DFT results

crystal & case & method & remark & average ECN of Ge & average bond length d$_{avg}$ at the Ge site [angstrom] & average atoms-in-molecules (AIM) charge on germanium [e] & mean per-bond change in bond vector at large distances from the dopants [angstrom] \\
\hline
m-ZrO$_{2}$ ($\bar{1}$11) slab in vacuum (P21/c, 6 cation layers) & with 2 H2O taken up on each face, doped with 1 Ge for Zr per 44 Å² cell, dopants in the middle layers & r2SCAN+rVV10 & not checked against measurements & 5.6 & 1.924 & 2.50 & 0.05 \\